DFT results

(0001)-oriented hcp cadmium surface; r2SCAN; hydrogen adsorption energy calculated with the r²SCAN functional: 0.86 eV; r²SCAN adsorption energy of CO: -0.02 eV; E_ads(H) − E_ads(CO) (r²SCAN): 0.88 eV
TiZn3Ga3 in R-3m; r²SCAN, at 300 K with vibrations; phonon-corrected volume V at 300 K from the r2SCAN meta-GGA: 16.71 Å³ per atom